Computed values

ZnF<sub>2</sub>(101) surface, reaction Zn(acac)* + F* → Zn vacancy + ZnF(acac)(g) at a top Zn atom (originally bonded to 5 F), periodic surface cell, 1.32 nm² in area; RPBE//r2SCAN+rVV10 (remark: not checked against measurements); E<sub>des</sub> of the etch product: 1.50 eV
GaF3(01-12) at its sixfold site, reaction Ga(hfac)3* → Ga vacancy + Ga(hfac)3(g) at a top Ga atom (originally bonded to 6 F), 2.01 nm² cell; HSE06-D3(BJ)//r2SCAN+rVV10 (remark: not checked against measurements; a state may be metastable); E<sub>des</sub> of the etch product: 1.90 eV
bare (0001) face of alpha-phase Al<sub>2</sub>O<sub>3</sub>, reaction AlCl3(CH3CN)2* + 3 H* (on O) → Al vacancy holding 3 H + AlCl3(CH3CN)2(g) at a top Al atom (originally bonded to 3 O), periodic surface cell, 1.37 nm² in area; rev-vdW-DF2//r2SCAN+rVV10 (remark: not checked against measurements; a state may be metastable; crowded by its periodic images); E<sub>des</sub> of the etch product: 2.81 eV
amorphous HfOF2, reaction Hf(acac)2* + 2 F* → Hf vacancy + HfF2(acac)2(g) at a top Hf atom (originally bonded to 6 F), 1.39 nm² cell; rev-vdW-DF2//r2SCAN+rVV10 (remark: not checked against measurements; a state may be metastable; one site of one small amorphous model); E<sub>des</sub> of the etch product: 2.52 eV